Computed values

substitutional Si on the Co sublattice at the B20 CoSi(001)/Ta-terminated WC-type TaN(0001) coincidence interface, most strongly compressed Co site, area per antisite 1.54 nm², surface cells matched 8:21, θ = 0°, ε(TaN) = -0.5% and -1.5% | r²SCAN (remark: not checked against measurements; an idealized interface, with no sites tried inside the TaN; r2SCAN probably overstates its magnetism; the host has moments that may be an artifact; the interface was relaxed in a higher electronic state) | segregation energy from a substitutional site in bulk CoSi (negative if bound): -0.25 eV